Calculated properties

Q: What does DD-RSH-CAM with spin-orbit coupling give for MgMo3S4 (P-1)?
A: The calculated bandgap energy is 1.84 eV.

Task: estimate the HSE06 result for RuSi15C16 (I-43m).
Answer: calculated bandgap energy 1.63 eV

Task: estimate the HSE06 result for Gd7YNb8O32 (C2).
Answer: calculated bandgap energy 5.23 eV

Task: estimate the r²SCAN result for FeSiB (Pnnm).
Answer: calculated bandgap energy 0.00 eV

Q: What does HSE06 give for Ga2Si2O7 (C2/c)?
A: The calculated bandgap energy is 5.98 eV.

Task: estimate the HSE06 result for RbCuPdS5 (P21/m).
Answer: calculated bandgap energy 2.00 eV

Q: What does DD-r2SCANH with spin-orbit coupling give for ordered Ga0.75Al0.25N (Pm)?
A: The calculated bandgap energy is 4.38 eV.
In experiments on Ga0.75Al0.25N (alloy), the optical gap is 4.2 eV (film, nanostructure, 10 K, approximate absorption edge, waveguide layer in GaN quantum dot heterostructure, photoluminescence excitation).

Q: What does HSE06 give for Ca4As2Te (I-42d)?
A: The calculated bandgap energy is 2.25 eV.

Q: What does HSE06+D3 give for Cu2SeBr (I-42d)?
A: The calculated bandgap energy is 0.00 eV.

Task: estimate the HSE06 with spin-orbit coupling result for CaV2O6 (C2/m).
Answer: calculated bandgap energy 4.51 eV

Q: What does HSE06 give for Zn4Sn3WP16O48 (P1)?
A: The calculated bandgap energy is 2.78 eV.

Task: estimate the HSE06 result for Zn2Sn2Sb3P (C2).
Answer: calculated bandgap energy 0.58 eV